DFT results

PBEsol on r2SCAN geometries gives the recoil ejection of H3O from the surface of monoclinic HfO2(-111), bare before 10.7 nm⁻² of HBr was added (outward-normal kick to the whole H3O, not covalently bound, O 1.57 Å below the topmost atom, 1.31 nm² surface cell at 0 K) (remark: not checked against measurements; it's an ion on the surface but leaves neutral, so this includes moving an electron) a frozen-atom removal energy (to take neutral H3O far away with every atom frozen) of 5.31 eV.